| formula | symmetry | case | theory | remark | result | lab value |
|---|---|---|---|---|---|---|
| Hf3GeC | Cmcm | - | PBEsol | without LO-TO splitting | highest-frequency Γ mode without LO–TO splitting 636 cm⁻¹ | - |
| CdAlSbSe | R3m | - | LDA | - | orientationally averaged effective hole mass (harmonic average) 0.153 m0 | - |
| Al3BN2P2 | P-4m2 | at 8 GPa | PBEsol | - | cell volume per atom 12.2 Å3/atom | - |
| Rb2CaMgF6 | Fm-3m | - | LDA | - | conduction-band effective mass 0.47 m0 | - |
| CsZn4P2As | P4/mmm | - | DD-r²SCANH | - | calculated E_g 1.01 eV | - |
| Ba2BeN2 | I4/mmm | +0.75% uniaxial strain along [100] | PBEsol | - | lowest zone-center optical phonon frequency (negative if imaginary) 63.62 cm⁻¹ | - |
| Ba2SrCaSb2 | P-4m2 | - | optB88-vdW | without LO-TO splitting | highest-frequency Γ mode without LO–TO splitting 161 cm⁻¹ | - |
| InBr2I | C2/m | - | rVV10 | - | formation enthalpy -0.71 eV/atom | - |
| HfZrMoRh | P4mm | under 9 GPa | mBEEF | - | cell volume per atom 16.6 Å3/atom | - |
| InGaAl2O6 | R-3 | +1% uniaxial strain parallel to [0001] | r²SCAN | - | length of lattice vector a 5.074 Å; c lattice constant 14.23 Å; crystallographic density D_x 5.253 g/cm^3; mean distance to the closest neighbouring atom 1.903 Å; shortest center-to-vertex distance in the Al coordination polyhedron 1.859 Å; maximum distance from Al to its first-shell neighbors 2.033 Å | - |
| Ti2Fe3S4 | Cm | - | PBEsol | - | cell volume per atom 14.0 Å3/atom | - |
| CsRbLi2Hg2Te4 | Cmm2 | - | rev-vdW-DF2 | - | formation enthalpy -0.77 eV/atom | - |
| Ni4LiCu | P2/m | - | r²SCAN | - | magnetic moment per atom 0.40 Bohr magnetons per atom | - |
| La2Ir | Pnnm | - | BEEF-vdW | - | near-Fermi-level density of states (DOS, window half-width ≈ 0.4 eV) 1.031 states/eV per atom | - |
| Ga2AsSb | Cm | +1.5% uniaxial strain along [100] | CAM-B3LYP | - | calculated E_g 2.95 eV | unstrained GaAs0.5Sb0.5 (alloy, F-43m): band gap 0.81 eV |
| MgZnS2 | R-3m | - | SevenNet-0 (machine-learned potential) | - | formation enthalpy -0.87 eV/atom | - |
| KRhS2 | R-3m | - | HSE06 | - | calculated E_g 0.78 eV | - |
| MnNiP4 | P2/m | - | SevenNet-l3i5 (machine-learned potential) | - | formation enthalpy -0.46 eV/atom | - |
| BaMgW2O8 | I-4m2 | - | HSE06 | without LO-TO splitting | highest-frequency Γ mode without LO–TO splitting 1025 cm⁻¹ | - |
| GaAlAs2 | P3m1 | - | CHGNet 0.3.0 (machine-learned potential) | - | cell volume per atom 23.7 Å3/atom | - |
| K3TaSe3S | Cm | - | HSEsol | - | lowest zone-center optical phonon frequency (negative if imaginary) 44.49 cm⁻¹ | - |
| TiPtAuAg | I-4m2 | - | PET-MAD-S 1.6 (machine-learned potential) | - | stiffness matrix element C44 82.40 GPa; Poisson's ratio (Hill) 0.355; longitudinal wave speed c_L in a polycrystal 3.999 km s⁻¹; polycrystalline transverse sound velocity 1.894 km s⁻¹; θ_D^el 251.1 K | - |
| AlTe (aluminum monotelluride) | Fm-3m | +1.5% uniaxial strain parallel to [001] | r²SCAN | - | near-Fermi-level density of states (DOS, window half-width ≈ 0.2 eV) 0.432 states/eV per atom; average v_F 9.815 10⁵ m/s; energy difference ΔE with respect to the unstrained lattice 1.527 meV per atom; σ (uniaxial, tension positive) 1.293 GPa | - |
| SnTiO3 | P2_1/m | (010)-plane biaxial strain: -1.2% | optB88-vdW | - | calculated lowest direct bandgap 2.140 eV | - |